First-principles data

Within PET-OMat-S (machine-learned potential), a neutral Zn interstitial in CdZn5Te6 (P3m1) (36-atom cell, from the pure elements) is found to have a ΔEf of 1.6 eV. Within LDA, the neutral H interstitial (H_i) in Ti6Bi2N (P-3m1, #164) (supercell size: 27 atoms, reference: pure elements) (remark: doubtful: it includes the strain energy of another functional's geometry) is found to have a ΔEf of -1.3 eV. A neutral Ti interstitial in ZrTiSb2 (P21) (32-atom cell, from the pure elements) was studied in r2SCAN+SOC (remark: doubtful: it includes the strain energy of another functional's geometry), where its ΔEf equals 2.9 eV. A neutral Hg-on-Cd antisite (next to 3 S and 1 Te) in Cd4HgS3Te2 (Cm) (30-atom cell, from the pure elements) was studied in SevenNet-l3i5 (machine-learned potential), where its ΔEf equals 0.9 eV. A neutral Te antisite on the In site (TeIn) (6-fold site) in In2Sb2SeTe5 (Cm, #8) (supercell size: 30 atoms, reference: pure elements) was studied in PET-MAD-S 1.6 (machine-learned potential) (remark: doubtful: it includes the strain energy of another functional's geometry), where its ΔEf equals 1.3 eV. A neutral Te vacancy (VTe) (next to 3 Hg and 1 Zn) in HgZn3STe3 (P3m1, #156) (supercell size: 32 atoms, reference: pure elements) was studied in PBEsol, where its ΔEf equals 0.9 eV. Within LDA, a neutral Ni antisite on the Ag site (NiAg) in NiAgAl2 (P4/mmm, #123) (supercell size: 32 atoms, reference: pure elements) (remark: doubtful: it includes the strain energy of another functional's geometry) is found to have a ΔEf of -0.3 eV. A neutral Cu vacancy (VCu) (next to 2 P and 2 Si) in Ca2Cu4Si3P (P4mm, #99) (supercell size: 30 atoms, reference: pure elements) was studied in WC (remark: doubtful: it includes the strain energy of another functional's geometry), where its ΔEf equals 1.1 eV. A neutral Sb vacancy (VSb) (site 3 of 4) in Ga5AlAs2Sb4 (Pm, #6) (supercell size: 24 atoms, reference: pure elements) was studied in HSE06 (remark: doubtful: it includes the strain energy of another functional's geometry), where its ΔEf equals 3.1 eV. Within PBEsol, a neutral Nb vacancy (VNb) in NbWMo2Si8 (P4/mmm, #123) (supercell size: 48 atoms, reference: pure elements) is found to have a ΔEf of 4.6 eV. A neutral Ag antisite on the Ca site (AgCa) in CaYAgCu (F-43m, #216) (supercell size: 32 atoms, reference: pure elements) was studied in PBEsol, where its ΔEf equals 0.6 eV. A neutral Cu antisite on the Zr site (CuZr) in Zr4CuGa (I422, #97) (supercell size: 24 atoms, reference: pure elements) was studied in r²SCAN, where its ΔEf equals 1.4 eV. A neutral Ge vacancy (VGe) in TlGeI3 (Pnma, #62) (supercell size: 40 atoms, reference: pure elements) was studied in r2SCAN+SOC (remark: doubtful: it includes the strain energy of another functional's geometry), where its ΔEf equals 1.5 eV. A neutral Cu vacancy (VCu) (next to 6 Al, 4 Cu and 2 Ni) in NiCu5Al4 (Cm, #8) (supercell size: 30 atoms, reference: pure elements) was studied in TM (remark: doubtful: it includes the strain energy of another functional's geometry), where its ΔEf equals 1.2 eV. Within r2SCAN+SOC, a neutral Ti antisite on the Pd site (TiPd) (site 3 of 5) in ZrTiPd14 (P4/mmm, #123) (supercell size: 32 atoms, reference: pure elements) (remark: doubtful: it includes the strain energy of another functional's geometry) is found to have a ΔEf of -2.3 eV. A neutral P-on-Ga antisite (site 3 of 4) in InGa4BP6 (P3m1) (48-atom cell, from the pure elements) was studied in MACE-MPA-0 (machine-learned potential), where its ΔEf equals 2.0 eV. A neutral Hf vacancy (VHf) in HfNi4Al3 (P4/mmm, #123) (supercell size: 32 atoms, reference: pure elements) was studied in MACE-MPA-0 (machine-learned potential), where its ΔEf equals 2.6 eV. Within SOGGA, a neutral Zn interstitial (Zn_i) in MgZn3S2Se2 (P3m1, #156) (supercell size: 64 atoms, reference: pure elements) (remark: doubtful: it includes the strain energy of another functional's geometry) is found to have a ΔEf of 2.3 eV. A neutral C vacancy (VC) (site 8 of 8) in Hf5Zr3C8 (P3m1, #156) (supercell size: 48 atoms, reference: pure elements) was studied in PBEsol, where its ΔEf equals 1.0 eV. Within PET-MAD-S 1.6 (machine-learned potential), a neutral As vacancy (VAs) in InAl3As2Sb2 (P-4m2, #115) (supercell size: 32 atoms, reference: pure elements) is found to have a ΔEf of 3.3 eV. Within r²SCAN, a neutral Ti vacancy (VTi) in BaTiRhP2 (I-4m2, #119) (supercell size: 25 atoms, reference: pure elements) is found to have a ΔEf of 3.0 eV. Within r²SCAN, a neutral Nb antisite on the Ta site (NbTa) (site 2 of 2) in Ta3Nb5P8 (P1, #1) (supercell size: 32 atoms, reference: pure elements) is found to have a ΔEf of -0.2 eV. Within PBEsol, a neutral Si vacancy (site 6 of 10) in SnSi5 (P1) (36-atom cell, Sn-rich) (remark: doubtful) is found to have a ΔEf of 1.6 eV. A neutral H interstitial in Cs2SiH6 (Fm-3m) (36-atom cell, from the pure elements) was studied in mBEEF (remark: doubtful: it includes the strain energy of another functional's geometry), where its ΔEf equals 1.3 eV. Within HSE06, a neutral S vacancy (VS) (site 2 of 2) in HgGa2S2Se2 (P1, #1) (supercell size: 35 atoms, reference: pure elements) is found to have a ΔEf of 2.2 eV. The neutral B interstitial (B_i) in LaAg5 (F-43m, #216) (La-rich case, periodic cell with 24 atoms) was studied in PBEsol, where its ΔEf equals 2.0 eV. Within PBEsol, a neutral B vacancy (VB) in TaFeB4 (P6/mmm, #191) (supercell size: 24 atoms, reference: pure elements) is found to have a ΔEf of 0.6 eV. Within vdW-DF-cx, a neutral Sb vacancy (VSb) (site 1 of 3) in InAl5P3Sb3 (P3m1, #156) (supercell size: 48 atoms, reference: pure elements) (remark: doubtful: it includes the strain energy of another functional's geometry) is found to have a ΔEf of 0.9 eV. A neutral Y vacancy (VY) in Mg2YPd3 (P4/mmm, #123) (supercell size: 24 atoms, reference: pure elements) was studied in r²SCAN, where its ΔEf equals 2.8 eV. A neutral Se-on-Rh antisite in LaRh6Se8 (R-3) (30-atom cell, from the pure elements) was studied in r2SCAN+SOC (remark: doubtful: it includes the strain energy of another functional's geometry), where its ΔEf equals 1.6 eV. A neutral Fe vacancy (VFe) in TiFeSi (Pnma, #62) (supercell size: 24 atoms, reference: pure elements) was studied in r2SCAN+rVV10, where its ΔEf equals 1.8 eV. Within HSE06, a neutral Ge vacancy (VGe) (next to 3 Te) in Ge2Bi2STe4 (R3m, #160) (supercell size: 36 atoms, reference: pure elements) (remark: doubtful: it includes the strain energy of another functional's geometry) is found to have a ΔEf of 0.8 eV.